DFT results

Q: What does rev-vdW-DF2 give for the band of the scissor of AsH2 bonded to Si (one mode per cell) at the reacting site after the step AsH3(g) → AsH2* + H* (at the two atoms of one dimer (bare Si and bare Si)) on bare Si(001) slab with the (2×1) reconstruction (simulation cell of 2.4 nm²) (remark: the product may have lower forms)?
A: The harmonic frequency is 939 cm⁻¹.

Q: What does r²SCAN+rVV10 give for the band of the wag of SiH2 bonded to two O (mixed with the bend of OH bonded to Si; antisymmetric Si-O stretch of O bonded to two Si; one mode per cell) at the reacting site after the step O-H* + O-SiH3* → (O)2SiH2* + H2 (earlier: SiH3(NiPr2) binds at O-H and loses NiPr2 as HNiPr2) on amorphous SiO2 with 4.1 OH per nm² (1.5 nm² cell) (remark: such values missed their lab check in r2SCAN+rVV10; one small patch, and a learned potential made the glass; the product may have lower forms)?
A: The harmonic frequency is 942 cm⁻¹.